When SnPbF4 (Pmmn) is calculated with r²SCAN+rVV10, the D_calc is 6.39 g/cm³, the formation energy ΔEcp relative to the most competing phases is 52 meV atom⁻¹ and the crystal binding energy relative to isolated atoms is 4.16 eV/atom. Experiment gives SnPbF4 (tetragonal, P4/nmm) a density of 6.57 g/cm³ (X-ray density).
When RhSrKH6 (F-43m) is calculated with r²SCAN+rVV10, the D_calc is 3.45 g/cm³, the formation energy ΔEcp relative to the most competing phases is -36 meV atom⁻¹ and the crystal binding energy relative to isolated atoms is 3.10 eV/atom.
We ran r²SCAN on PdBaH2 (P4/mmm) and found that its D_calc is 6.63 g/cm³, its formation energy ΔEcp relative to the most competing phases is 42 meV atom⁻¹, its crystal binding energy relative to isolated atoms is 3.26 eV/atom and its DOS at the Fermi level is 0.21 per eV per atom.
When ordered Sr0.5Ca0.5PbS2 (P4/nmm) is calculated with r²SCAN, the D_calc is 5.32 g/cm³, the formation energy ΔEcp relative to the most competing phases is 20 meV atom⁻¹ and the crystal binding energy relative to isolated atoms is 4.22 eV/atom.
When Hf2ZrS (P-6m2) is calculated with r²SCAN, the D_calc is 9.72 g/cm³, the formation energy ΔEcp relative to the most competing phases is 97 meV atom⁻¹, the crystal binding energy relative to isolated atoms is 6.17 eV/atom and the DOS at the Fermi level is 0.41 per eV per atom.
When TiO5S (Cc) is calculated with r²SCAN+rVV10, the D_calc is 3.23 g/cm³, the formation energy ΔEcp relative to the most competing phases is 23 meV atom⁻¹ and the crystal binding energy relative to isolated atoms is 5.42 eV/atom. When TiO5S (phase not stated) is measured, the density is 2.96 g/cm³.
We ran r²SCAN+rVV10 on La4N2Se3 (C2/c) and found that its D_calc is 6.01 g/cm³, its formation energy ΔEcp relative to the most competing phases is -64 meV atom⁻¹ and its crystal binding energy relative to isolated atoms is 6.00 eV/atom.
When CuMgSmAs2 (P3m1) is calculated with r²SCAN, the D_calc is 5.88 g/cm³ and the formation energy ΔEcp relative to the most competing phases is 37 meV atom⁻¹.
When 2H-ScCuO2 (P63/mmc) is calculated with r²SCAN, the D_calc is 4.59 g/cm³, the formation energy ΔEcp relative to the most competing phases is 8 meV atom⁻¹ and the crystal binding energy relative to isolated atoms is 5.99 eV/atom.
We ran r²SCAN on NiSi4 (R-3m) and found that its D_calc is 3.48 g/cm³, its formation energy ΔEcp relative to the most competing phases is 35 meV atom⁻¹, its crystal binding energy relative to isolated atoms is 4.84 eV/atom and its DOS at the Fermi level is 0.15 per eV per atom.
When PtPaP (P3m1) is calculated with r²SCAN, the D_calc is 13.23 g/cm³ and the crystal binding energy relative to isolated atoms is 6.37 eV/atom.
We ran r²SCAN+rVV10 on LiLa2O6P (P2/c) and found that its D_calc is 5.14 g/cm³, its formation energy ΔEcp relative to the most competing phases is 42 meV atom⁻¹ and its crystal binding energy relative to isolated atoms is 6.32 eV/atom.
We ran r²SCAN on Al2GaRh (P42/mnm) and found that its D_calc is 5.54 g/cm³, its crystal binding energy relative to isolated atoms is 4.43 eV/atom and its DOS at the Fermi level is 0.167 per eV per atom.
We ran r²SCAN+rVV10 on NbO2Br (P4/nmm) and found that its D_calc is 4.13 g/cm³, its formation energy ΔEcp relative to the most competing phases is 167 meV atom⁻¹ and its crystal binding energy relative to isolated atoms is 5.70 eV/atom.
When GaCsTeSe (C2/m) is calculated with r²SCAN+rVV10, the D_calc is 4.59 g/cm³, the formation energy ΔEcp relative to the most competing phases is 31 meV atom⁻¹ and the crystal binding energy relative to isolated atoms is 3.26 eV/atom.
When GeAs (R3m) is calculated with optB86b-vdW, the D_calc is 5.07 g/cm³, the formation energy ΔEcp relative to the most competing phases is 27 meV atom⁻¹ and the DOS at the Fermi level is 0.07 per eV per atom. Measurements on GeAs (tetragonal high-pressure phase (distorted NaCl), quenched, I4mm) find a density of 6.1 g/cm³ (X-ray density).
We ran r²SCAN on RhBiO3 (R3c) and found that its D_calc is 9.65 g/cm³, its formation energy ΔEcp relative to the most competing phases is 37 meV atom⁻¹ and its crystal binding energy relative to isolated atoms is 4.31 eV/atom.
When HfLi2F6 (P-31m) is calculated with r²SCAN, the D_calc is 5.20 g/cm³ and the crystal binding energy relative to isolated atoms is 5.36 eV/atom.
When antifluorite Rb2O is calculated with r²SCAN, the D_calc is 4.04 g/cm³, the formation energy ΔEcp relative to the most competing phases is -129 meV atom⁻¹ and the crystal binding energy relative to isolated atoms is 2.50 eV/atom. As measured, it has a density of 4 g/cm³ and a cohesive energy of 2.58 eV per atom (heats of formation).
We ran r²SCAN on PdNiTbP2 (I-4m2) and found that its D_calc is 8.40 g/cm³, its formation energy ΔEcp relative to the most competing phases is 66 meV atom⁻¹ and its DOS at the Fermi level is 0.27 per eV per atom.
When Ti2K2O5 (C2/m) is calculated with r²SCAN, the D_calc is 3.01 g/cm³, the formation energy ΔEcp relative to the most competing phases is 0 meV atom⁻¹ and the crystal binding energy relative to isolated atoms is 5.72 eV/atom.
When Th2KSe6 (Immm) is calculated with r²SCAN+rVV10, the D_calc is 6.34 g/cm³, the formation energy ΔEcp relative to the most competing phases is -24 meV atom⁻¹, the crystal binding energy relative to isolated atoms is 5.02 eV/atom and the DOS at the Fermi level is 0.08 per eV per atom.
We ran GGA-PBE on L12 MgAg3 (Pm-3m) and found that its D_calc is 8.02 g/cm³, its formation energy ΔEcp relative to the most competing phases is 6 meV atom⁻¹, its crystal binding energy relative to isolated atoms is 2.44 eV/atom and its DOS at the Fermi level is 0.30 per eV per atom.
We ran r²SCAN+rVV10 on Ru2Y7N4 (I4/mmm) and found that its D_calc is 6.52 g/cm³, its formation energy ΔEcp relative to the most competing phases is 14 meV atom⁻¹, its crystal binding energy relative to isolated atoms is 6.20 eV/atom and its DOS at the Fermi level is 0.30 per eV per atom.
When Cd2LaKO4 (P-3m1) is calculated with r²SCAN, the D_calc is 5.57 g/cm³, the formation energy ΔEcp relative to the most competing phases is 46 meV atom⁻¹ and the crystal binding energy relative to isolated atoms is 4.30 eV/atom.
When RbGeBr3 (Pmc21) is calculated with r²SCAN+rVV10, the D_calc is 3.95 g/cm³ and the crystal binding energy relative to isolated atoms is 3.04 eV/atom.
When BaCN2 (Pnnm) is calculated with r²SCAN+rVV10, the D_calc is 3.86 g/cm³, the formation energy ΔEcp relative to the most competing phases is 25 meV atom⁻¹ and the crystal binding energy relative to isolated atoms is 5.85 eV/atom. When BaCN2 (orthorhombic, Pn21a or Pnma) is measured, the density is 3.11 g/cm³ (single crystal, X-ray density, X-ray diffraction).
When Hg3As4O12 (P-31m) is calculated with r²SCAN, the D_calc is 6.96 g/cm³, the formation energy ΔEcp relative to the most competing phases is 0 meV atom⁻¹ and the crystal binding energy relative to isolated atoms is 3.57 eV/atom.
We ran optB86b-vdW on BiIrBr6 (R3) and found that its D_calc is 5.97 g/cm³.
We ran r²SCAN on Na4C2N4H2(CN2) (C2) and found that its D_calc is 1.95 g/cm³, its formation energy ΔEcp relative to the most competing phases is 70 meV atom⁻¹ and its crystal binding energy relative to isolated atoms is 4.42 eV/atom.
When Pd3As (I-4) is calculated with r²SCAN, the D_calc is 10.69 g/cm³, the formation energy ΔEcp relative to the most competing phases is -23 meV atom⁻¹, the crystal binding energy relative to isolated atoms is 4.16 eV/atom and the DOS at the Fermi level is 0.38 per eV per atom. Measurements on it find a density of 10.88 g/cm³ (tetragonal, synthetic).
When InHgRh3Sc (P3m1) is calculated with r²SCAN, the D_calc is 11.27 g/cm³, the crystal binding energy relative to isolated atoms is 4.47 eV/atom and the DOS at the Fermi level is 0.264 per eV per atom.